Computed values

At the HSE06 level, fluorite-type cobalt disilicide (ε_biax = +1% in the (111) plane) shows a theoretical energy band gap of 0.0 eV. According to PBEsol, Mg3CuAl3Si2 (P-62m) has an elastic stiffness constant C33 of 140.1 GPa, an elastic stiffness constant C44 of 43.02 GPa, a Poisson's ratio (Voigt–Reuss–Hill average) of 0.257, a longitudinal sound speed in the polycrystalline material of 6.859 km s⁻¹, an aggregate shear-wave velocity VS of 3.924 km s⁻¹ and a Debye temperature (elastic) of 507.0 K. According to OFR2, SrNiGa3 (I4mm) has an enthalpy of formation of -0.5 eV/atom. At the PBEsol level, CsLuO2 (P6_3/mmc) shows an enthalpy of formation of -2.7 eV/atom. According to PET-MAD-S 1.6+D3(BJ) (machine-learned potential), Sc2CF2 (R-3m) has a cell volume per atom of 13 A^3/atom. According to PBEsol, TlCu2InCl6 (R-3) (remark: doubtful) has a mean electronic dielectric constant ε∞ of 4.227 and an orientationally averaged refractive index in the long-wavelength limit of 2.056. At the LDA level, ScIr2Ga2 (I4/mmm) shows a D(E) averaged from about 0.2 eV below to about 0.2 eV above EF of 0.535 states/eV per atom. According to MACE-MPA-0 (machine-learned potential), CoNiAu2Sn8 (I4/mmm) has an aggregate shear-wave velocity VS of 1.500 km s⁻¹ and a Debye temperature (elastic) of 176.4 K. At the r2SCAN level, Zr2CuAl2 (P4/mbm) shows an enthalpy of formation of -0.4 eV/atom. At the TM level, zirconium monotelluride (P-6m2) shows an enthalpy of formation of -1.0 eV/atom. According to HSE06, V3Cu2 (I4/mmm) (remark: doubtful: it includes the strain energy of another functional's geometry) has an enthalpy of formation of 0.0 eV/atom. According to HISS, CaTiPt2In (I-4m2) has a theoretical energy band gap of 0.0 eV. According to HSE06, CaPdO3 (P6_322) (remark: doubtful: it includes the strain energy of another functional's geometry) has an enthalpy of formation of -1.5 eV/atom. According to rVV10, In4Se3S3 (Cm) has a directionally averaged hole effective mass (harmonic mean) of 0.681 m0, a maximum zone-centre phonon frequency ω_max of the modelled cell of 271.9 1/cm and a mixing enthalpy with respect to Cm In2S3 and Cm In2Se3 of 6.244 meV atom⁻¹. According to HSE06, InAl2N3 (I-4m2) has a theoretical energy band gap of 2.9 eV. According to r2SCAN, La2Ni3Ge (P-6m2) has an a-axis lattice constant of 4.116 Å, a lattice constant c of 8.217 Å, a crystal density of 7.253 g/cm3, a mean nearest-neighbour (NN) spacing of 2.620 Å, a shortest La–X distance (X in the first shell) of 3.107 Å and a distance from La to its farthest first-shell neighbor of 3.176 Å.